First-principles data

Q: What does r2SCAN meta-GGA give for bromine replacing arsenic in ordered AlSb0.125As0.875 (space group F-43m) (ordered alloy, 24g Wyckoff site, 4-fold Al coordination, average bond length 2.47 Å)?
A: The nearest-neighbour Br–Al distance, charge state +2 is 2.73 Å, the off-center displacement of Br (charge state +2) is 0.03 Å, the nearest-neighbour Br–Al distance, charge state 0 is 2.50 Å and the off-center displacement of Br (charge state 0) is 0.86 Å.

Task: estimate the optB88-vdW//rev-vdW-DF2 result for CHCCCHCHO* + O* -> CHCCCHCO* + OH* on Rh (100) (remark: not checked against measurements).
Answer: reaction energy with each species adsorbed separately -0.38 eV

Q: What does PBEsol ΔSCF on HSE06 geometries give for an O atom (bonded to 1 H at 0.97 Å and 3 Ga at 2.04 to 2.17 Å; bonded to the added H; 0.7 Å into the β-Ga2O3 from the interface) at interstitial H (charge +1; 0.1 Å into the amorphous Al2O3 from the interface) in a stack of a-Al2O3/(-201) β-Ga2O3 heterostructure (remark: atoms' shifts narrowly missed their lab check; one small model of the interface; the glass has partly ordered)?
A: The O 1s CLS vs. the mean O 1s line in pristine β-Ga2O3 is 2.18 eV, the initial-state part of the O 1s shift (relative to the mean line inside the β-Ga2O3 without the defect) is 1.64 eV and the final-state (screening) part of the O 1s shift (relative to the mean line inside the β-Ga2O3 without the defect) is 0.54 eV.

Q: What does LAK on r²SCAN geometries give for an O atom (bonded to 3 In and 1 Ga at 2.02 to 2.60 Å) in amorphous In-Ga mixed oxide with a molar In-to-Ga ratio of 3:1 (defect-free, melt-quenched sample 7) (remark: such values missed their lab check; a learned potential made the glass)?
A: The ¹⁷O quadrupolar coupling constant C_Q is 3.25 MHz.

Q: What does r²SCAN molecular dynamics give for the recoil ejection of HfBr from the surface of initially bare amorphous HfO2, then modified (O replaced by 2 Br: 2.5 per nm²) (kick along the outward normal to the group HfBr as a whole with ligands that it shared with its neighbours, which has 3 Hf-O, 3 Hf-Br and 1 Br-Hf bonds to the surface and whose Hf lies 1.62 Å below the highest atom, 1.19 nm² cell at 0 K, one trajectory after a recoil of 20.29 eV) (remark: a learned potential made the glass)?
A: The potential energy change at 14.57 fs is 2.05 eV, the potential energy change at 29.11 fs is 4.75 eV, the potential energy change at 44.16 fs is 6.79 eV, the potential energy change at 62.25 fs is 7.68 eV, the potential energy change at 80.79 fs is 8.74 eV and the potential energy change at 104.98 fs is 9.47 eV.

Q: What does r2SCAN meta-GGA give for niobium replacing gallium in β-Ga2O3 (on the octahedral Ga site, q = +1, 1 unpaired e⁻)?
A: The shortest Nb–O interatomic distance is 1.97 Å, the k_stretch(Nb–O) for the nearest O is 10.3 eV/Å², the Nb–O distance (2nd to 3rd nearest O atoms) is 2.01 Å, the k_stretch(Nb–O) for the 2nd–3rd closest O atoms to Nb is 10.5 eV/Å², the d(Nb–O) for the 4th nearest O atom is 2.05 Å and the k_stretch(Nb–O) for the 4th nearest O is 5.9 eV/Å².

Task: estimate the r2SCAN meta-GGA result for N_O-H complex near the a-Al2O3/a-InGaZnO4 interface (d_int = 6.5 Å (in a-InGaZnO4, from interface #1)) (remark: one site in one model; includes a wider rearrangement of the stack; an unsure charge correction; its depth differs with its charge; the passivant doesn't stay bonded at the defect; not checked against measurements).
Answer: H binding energy at fixed charge state q = +5 (free-atom reference, positive = bound) 2.56 eV, E_b(H) at E_F = E_V of a-InGaZnO4 (vs. free H atom, E_b > 0 means bound) 3.98 eV and energy required to remove the H atom to a free atom, with the Fermi level at midgap of amorphous InGaZnO4 3.23 eV

Q: What does HSE06 on r²SCAN geometries give for an O atom (bonded to 4 In; to 3 In without the defect; 2.81 Å from the defect) at an O vacancy holding one H (charge -1; as H on metal; the missing O was bonded to 2 In, 1 Ga and 1 Zn; nearest metals Ga at 1.9 Å, Zn at 2.1 Å, In at 2.2 Å, In at 2.4 Å and In at 3.6 Å) in amorphous InGaZnO_x (In/Ga/Zn molar ratio 3/2/1) (remark: such values missed their lab check; a learned potential made the glass; it may ionize in a larger cell; metals trap two of the electrons, and in HSE06 such forms are almost never as stable as charge +1)?
A: The ¹⁷O quadrupolar coupling constant C_Q is 3.62 MHz.